PBEsol predicts that Sc8TiC6 (P1) (far pair) has a minimum distance between the two titanium atoms of 6.099 angstrom.

r²SCAN predicts that TiV13Co2 (Cm) (far pair) has a minimum distance between the two titanium atoms of 4.849 angstrom.

r²SCAN gives TiCo7Al8 (Fd-3m) (far pair) (remark: doubtful) a minimum distance between the two titanium atoms of 4.992 angstrom.

r²SCAN gives triclinic Sc₁₁Ti₂Cu₁₃O₂₆ (P1̄, triclinic) (short dopant–dopant distance) a minimum distance between the two titanium atoms of 3.151 angstrom.